Simulation summary

Crystal, Symmetry, Theory, Remark, Formation energy from the elements [eV per atom]
Ir2Ag5, C2/m, r²SCAN, -, 0.34
Ni₅Al, Cmmm, r²SCAN, -, -0.27
SnPbS₂, Pm, rev-vdW-DF2, -, -0.62
V₄WRu, Cmmm, AM05, doubtful: it includes the strain energy of another functional's geometry, -0.23
BaAu₂InSn, I4̄m2, r²SCAN, -, -0.63
SrCd₅Se₆, C2/m, r²SCAN, -, -0.93
W₂GeSi, Fm3̄m, MACE-MPA-0 (machine-learned potential), -, 0.24
Ba2Al7Sn, P-4m2, PBEsol, -, -0.27
HfReSi, P-62m, r²SCAN, -, -0.84
Mg3PCl3, Pm, HSE06, -, -1.46
MgCeCo₂P₂, P3̄m1, HSE06, doubtful: it includes the strain energy of another functional's geometry, -0.68
BaSrInRh₃O₈, R3m, PBEsol, -, -1.48